Computed values

crystal	symmetry	system	functional	remark	ionization potential [eV]
Pb4GeSe5	I4	(100) surface, 9.5 Å film	DFT-PBEsol	-	4.6
MgTe<sub>3</sub>Zn<sub>2</sub> (100)	I-4m2	8.7 Å film	WC	-	5.4
Ba<sub>2</sub>BiHgSb (100)	Cmc2<sub>1</sub>	7.4 Å film	HISS	-	4.0
Pt<sub>2</sub>SSe<sub>7</sub>Sn<sub>2</sub>	Cm	two-dimensional structure, 2 layers	rVV10	doubtful	5.7